crystal & symmetry & case & theory & remark & result \\
\hline
AuAg intermetallic & P-6m2 & (11-20)-oriented surface, 8.6 Å thick film & LDA & - & electron work function 4.99 eV \\
ordered In$_{0.8}$Al$_{0.2}$As$_{0.4}$Sb$_{0.6}$ & Imm2 & - & PET-MAD-S 1.6 (machine-learned potential) & - & volume 31.0 Å3/atom \\
ordered MoS$_{1.25}$Se$_{0.5}$Te$_{0.25}$ & - & 2D slab & HSE & - & lattice constant a 3.228 Å; cell length b 11.13 Å; vertical distance between the top and bottom atoms 3.654 Å \\
LaPt$_2$Ga intermetallic & P6$_3$/mmc & (11-20)-oriented surface, 10.9 Å thick film & HSE & doubtful: it includes the strain energy of another functional's geometry & surface formation energy 1.21 J m⁻² \\
Mn$_2$CoAl intermetallic & F-43m & Li replacing Al, 1-in-8 replacement & r²SCAN & - & lattice constant a 5.881 Å; average bond length at the dopant site (8 nearest neighbors) 2.486 Å; per-atom volume change ΔV/V$_0$ -1.390 % \\
V$_6$PtGa intermetallic & Pm-3 & neutral vacancy on the Pt sublattice, 32 atoms per supercell, pure elements as reference & GGA-PBEsol & - & defect formation energy 5.08 eV \\
YRuPdSi2 & I-4m2 & neutral H interstitial, 25-atom cell & GGA-PBEsol & - & N(E) within ~0.4 eV of E$_F$ 0.425 states/eV per atom \\
KNaCdSnS$_4$ & I-4 & (100)-oriented surface, 17.4 Å thick film & PET-OMat-S+D3(BJ) (machine-learned potential) & - & surface formation energy 0.44 J m⁻² \\
HfZr$_2$Cu intermetallic & P4/mmm & (110)-oriented surface, 4.4 Å thick film & r2SCAN+D3(BJ)-ATM+SOC & doubtful: it includes the strain energy of another functional's geometry & surface formation energy 1.82 J m⁻² \\
Au$_3$Ag intermetallic & I4/mmm & Li replacing Au (site 1 of 2), 1-in-24 replacement & PET-MAD-S 1.6 (machine-learned potential) & - & substitutional energy -1.21 eV \\
Cu$_2$VS$_4$ (copper vanadium sulfide) & P-42m & 2D slab, 2 ML & rVV10 & - & N(E) within ~0.2 eV of E$_F$ 0.846 states/eV per atom \\
ordered HgSn$_{0.5}$Si$_{0.5}$As$_2$ & I-4 & (100)-oriented surface, 6.0 Å thick film & HSE & - & computed lowest direct band-gap energy E$_{dir}$ 1.597 eV \\